DFT results

monoclinic Ga₂Al₃P₅ (space group Cm) by N12 → median of the optical transition energies 4.771 eV
orthorhombic Ag₂HgSiS₄ (space group Pmn2₁), biaxial ε∥ = -4.5%, (001) plane by DFT (r2SCAN) → median of the optical transition energies 5.503 eV, energy relative to the unstrained structure 22.54 meV atom⁻¹, average in-plane stress (tensile positive) -3.395 GPa
trigonal Pb₅HgS₃Te₃ (space group P3m1) by DFT (PBEsol) → median of the optical transition energies 1.920 eV
beta-MoSi₂, uniaxial [11-20] strain of -1% by DFT (r2SCAN) → median of the optical transition energies 3.364 eV, energy relative to the unstrained structure 1.746 meV atom⁻¹, uniaxial normal stress (compression negative) -4.127 GPa
trigonal SrPbMgH₆ (space group P3m1) by HSE06+BSE → median of the optical transition energies 4.118 eV
cubic KSbN₂ (space group Fd-3m) by HSE06+BSE → median of the optical transition energies 4.897 eV
orthorhombic Ba₃SnF₂ (space group Cmcm), at 1 GPa by DFT (PBEsol) → median of the optical transition energies 1.903 eV
cubic As₄GeS₈ (space group F-43m), at 1.5 GPa by DFT (r2SCAN) → median of the optical transition energies 3.850 eV
Cu2SO3 (space group P21/c), +1.6% biaxial strain in the (010) plane by mBJ → median of the optical transition energies 7.473 eV
rhombohedral Tl₆WO₁₂ (space group R-3) by mTASK → median of the optical transition energies 5.346 eV
epsilon-Bi₂O₃, uniaxial ε_[100] = +2%, ε⊥ = 0 by DFT (PBEsol) → median of the optical transition energies 5.663 eV, energy relative to the unstrained structure 0.271 meV atom⁻¹, uniaxial normal stress (compression negative) 0.437 GPa
triclinic S (space group P-1), at 1 GPa by TM → median of the optical transition energies 5.496 eV
K2NiF4-type Ca₂GeO₄ (space group I4/mmm) by DFT (r2SCAN) → median of the optical transition energies 9.855 eV
hexagonal AgAlO₂ (space group P6₃/mmc), (11-20) biaxial strain, ε∥ = +2.4%, ε⊥ = 0 by TPSS → median of the optical transition energies 4.519 eV, energy relative to the unstrained structure 16.28 meV atom⁻¹, average in-plane stress (tensile positive) 9.462 GPa
trigonal InSeBr (space group P3m1) by rev-vdW-DF2 → median of the optical transition energies 4.831 eV
tetragonal Rb₂TlCl₅ (space group I4mm), lattice fixed to that of Cs₂TlCl₅ by DFT (r2SCAN) → median of the optical transition energies 9.012 eV